- methylated amorphous SiO2 with 2.8 × 10¹⁴ Si-CH3/cm² and 1.4 × 10¹⁴ OH/cm² (SiOCH model), reaction benzaldehyde → C7H6O(CH3)* (in which the surface's Si-C bond parts, with what it took from the surface in brackets), cell footprint 1.45 nm², gas pressure set to 10 Pa: transition-state theory on r2SCAN+rVV10 (remark: this method missed its lab check on sticking probabilities; a lower, reacted state exists; one patch of a glass that a learned potential made; the slab may have a lower form; with estimated vibrations) lg(r_net / s⁻¹) per site, competing pathways excluded, T = 150 °C -27.0, lg(r_net / s⁻¹) per site, competing pathways excluded, T = 250 °C -22.1, lg(r_net / s⁻¹) per site, competing pathways excluded, T = 350 °C -18.7, lg(r_net / s⁻¹) per site, competing pathways excluded, T = 450 °C -16.3
- a-HfO2 (6.7 OH/nm²), reaction OH* + BuCCH → C6H9* + H2O (BuCCH = 1-hexyne), cell footprint 1.19 nm², gas pressure set to 10 Pa: transition-state theory on ωB97M-V//r2SCAN+rVV10 (remark: r2SCAN+rVV10 missed its lab check on sticking probabilities; one patch of a glass that a learned potential made) lg(r_net / s⁻¹) per site, competing pathways excluded, T = 150 °C -3.0, lg(r_net / s⁻¹) per site, competing pathways excluded, T = 250 °C -2.0, lg(r_net / s⁻¹) per site, competing pathways excluded, T = 350 °C -1.5, lg(r_net / s⁻¹) per site, competing pathways excluded, T = 450 °C -1.3
- amorphous Si3N4 with 4.3 NH2 and 4.3 NH per nm², reaction [C2H2N3]* + Mo(CO)6 → [C2H2N3]Mo(CO)5* + CO at a full inhibitor layer of 1,2,4-triazole (bound by triazole + NH2* → C2H2N3* + NH3; 3.4 per nm²), 1.16 nm² cell, gas at 10 Pa: transition-state theory on HSE06-D3(BJ)//r2SCAN+rVV10 (remark: not checked against measurements; its edge-sharing tetrahedra may be unusually reactive; one patch of a glass that a learned potential made; the slab has a lower form; with estimated vibrations) lg(r_net / s⁻¹) per site, competing pathways excluded, T = 150 °C -7.8, lg(r_net / s⁻¹) per site, competing pathways excluded, T = 250 °C -6.2, lg(r_net / s⁻¹) per site, competing pathways excluded, T = 350 °C -5.1
- clean C54-TiSi2(001) surface, reaction Ru(EtCp)(NC4H4) → C11H12NRu* + H* (by C-H scission; Ru(EtCp)(NC4H4) = (ethylcyclopentadienyl)(pyrrolyl)ruthenium), cell footprint 1.57 nm², gas pressure set to 10 Pa: transition-state theory on rev-vdW-DF2//r2SCAN+rVV10 (remark: this method missed its lab check on sticking probabilities; assumes that the H is carried off; its electronic state is in doubt; other bonds change too; the adsorbed molecule has a nearly broken bond; the slab has a lower form) lg(r_net / s⁻¹) per site, competing pathways excluded, T = 150 °C 3.5, lg(r_net / s⁻¹) per site, competing pathways excluded, T = 250 °C 4.1, lg(r_net / s⁻¹) per site, competing pathways excluded, T = 350 °C 4.1, lg(r_net / s⁻¹) per site, competing pathways excluded, T = 450 °C 4.1
- bare (0001) face of ruthenium, reaction [C7H5O]* + HfCl4 → Cl* + [C7H5O]HfCl3* at a full inhibitor layer of benzaldehyde (bound by benzaldehyde → C7H5O* + ½ H2; 2.5 per nm²), cell footprint 1.57 nm², gas pressure set to 10 Pa: transition-state theory on r2SCAN+rVV10 (remark: not checked against measurements; an unconfirmed saddle; the product can fall back, so it assumes a further step that takes 1 s; with estimated vibrations) lg(r_net / s⁻¹) per site, competing pathways excluded, T = 150 °C -0.1, lg(r_net / s⁻¹) per site, competing pathways excluded, T = 250 °C -0.6, lg(r_net / s⁻¹) per site, competing pathways excluded, T = 350 °C -2.6
- bare (110) face of tungsten, reaction AlMe2(OiPr) → AlC4H10O* + CH3* (AlMe2(OiPr) = isopropoxodimethylaluminium) at a full inhibitor layer of aniline (bound by aniline → C6H6N* + ½ H2; 2.0 per nm²), cell footprint 1.48 nm², gas pressure set to 10 Pa: transition-state theory on rev-vdW-DF2//r2SCAN+rVV10 (remark: not checked against measurements; a higher saddle may lie on the way; the product can fall back, so it assumes a further step that takes 1 s; with estimated vibrations) lg(r_net / s⁻¹) per site, competing pathways excluded, T = 150 °C 1.6, lg(r_net / s⁻¹) per site, competing pathways excluded, T = 250 °C -0.7, lg(r_net / s⁻¹) per site, competing pathways excluded, T = 350 °C -3.1
- a-Al2O3 (7.2 OH/nm²), reaction [C6H6N]* + MoO2Br2 → Br* + [C6H6N]MoO2Br at a full inhibitor layer of aniline (bound by aniline + OH* → C6H6N* + H2O; 4.5 per nm²), cell footprint 1.11 nm², gas pressure set to 10 Pa: transition-state theory on rev-vdW-DF2//r2SCAN+rVV10 (remark: not checked against measurements; from a constrained structure, not a true saddle; one patch of a glass that a learned potential made; the slab has a lower form; the top may be a constrained point on the way into the layer; with estimated vibrations) lg(r_net / s⁻¹) per site, competing pathways excluded, T = 250 °C -16.3, lg(r_net / s⁻¹) per site, competing pathways excluded, T = 400 °C -12.9, lg(r_net / s⁻¹) per site, competing pathways excluded, T = 550 °C -10.7
- bare (111) face of copper, reaction Hf(NMe2)4 → C8H23HfN4* + H* (by C-H scission; Hf(NMe2)4 = tetrakis(dimethylamido)hafnium) at a full inhibitor layer of acetylacetone (enol) (bound by Hacac → C5H7O2* + ½ H2; 2.7 per nm²), less one molecule per cell,, cell footprint 1.48 nm², gas pressure set to 10 Pa: transition-state theory on rev-vdW-DF2//r2SCAN+rVV10 (remark: not checked against measurements; assumes that the H is carried off; no path to this product was searched; the inhibitors move aside, over an unknown barrier; with estimated vibrations) lg(r_net / s⁻¹) per site, competing pathways excluded, T = 150 °C -7.5, lg(r_net / s⁻¹) per site, competing pathways excluded, T = 250 °C -7.1, lg(r_net / s⁻¹) per site, competing pathways excluded, T = 350 °C -6.8
- bare TiN(100), reaction Hf(MeCp)2Me(OMe) → Hf(MeCp)2Me* + OMe* (Hf(MeCp)2Me(OMe) = methoxo(methyl)bis(methylcyclopentadienyl)hafnium), 1.16 nm² cell, gas at 10 Pa: transition-state theory on r2SCAN+rVV10 (remark: this method missed its lab check on sticking probabilities; the product can fall back, so it assumes a further step that takes 1 s; with estimated vibrations) lg(r_net / s⁻¹) per site, competing pathways excluded, T = 150 °C -2.2, lg(r_net / s⁻¹) per site, competing pathways excluded, T = 250 °C -5.0, lg(r_net / s⁻¹) per site, competing pathways excluded, T = 350 °C -6.9, lg(r_net / s⁻¹) per site, competing pathways excluded, T = 450 °C -8.3
- bare (110) face of molybdenum, reaction HfCp2Cl2 → Hf(C5H5)2Cl* + Cl* (HfCp2Cl2 = dichlorobis(cyclopentadienyl)hafnium), cell footprint 1.12 nm², gas pressure set to 10 Pa: transition-state theory on optB88-vdW//r2SCAN+rVV10 (remark: r2SCAN+rVV10 missed its lab check on sticking probabilities; an upper limit; no saddle was found; with estimated vibrations) lg(r_net / s⁻¹) per site, competing pathways excluded, T = 150 °C 4.1, lg(r_net / s⁻¹) per site, competing pathways excluded, T = 250 °C 4.1, lg(r_net / s⁻¹) per site, competing pathways excluded, T = 350 °C 3.3, lg(r_net / s⁻¹) per site, competing pathways excluded, T = 450 °C 1.0
- amorphous Si2N2O slab bearing NH2 (1.7 nm⁻²), OH (3.4 nm⁻²) and NH (3.4 nm⁻²), reaction O-H* + Ge2H6 → O-GeH2(GeH3)* + H2, cell footprint 1.18 nm², gas pressure set to 10 Pa: transition-state theory on optB88-vdW//r2SCAN+rVV10 (remark: r2SCAN+rVV10 missed its lab check on sticking probabilities; its edge-sharing tetrahedra may be unusually reactive; one patch of a glass that a learned potential made; the slab has a lower form; with estimated vibrations) lg(r_net / s⁻¹) per site, competing pathways excluded, T = 150 °C -13.7, lg(r_net / s⁻¹) per site, competing pathways excluded, T = 250 °C -11.3, lg(r_net / s⁻¹) per site, competing pathways excluded, T = 350 °C -9.6, lg(r_net / s⁻¹) per site, competing pathways excluded, T = 450 °C -8.3
- amorphous TiO2 with 4.1 OH per nm², reaction O-H* + Hf(MeCp)2Me2 → O-Hf(MeCp)Me2* + MeCpH (Hf(MeCp)2Me2 = dimethylbis(methylcyclopentadienyl)hafnium), 1.46 nm² cell, gas at 10 Pa: transition-state theory on optB88-vdW//r2SCAN+rVV10 (remark: r2SCAN+rVV10 missed its lab check on sticking probabilities; an upper limit; one patch of a glass that a learned potential made; with estimated vibrations) lg(r_net / s⁻¹) per site, competing pathways excluded, T = 150 °C 0.0, lg(r_net / s⁻¹) per site, competing pathways excluded, T = 250 °C 0.8, lg(r_net / s⁻¹) per site, competing pathways excluded, T = 350 °C 0.3, lg(r_net / s⁻¹) per site, competing pathways excluded, T = 450 °C -0.1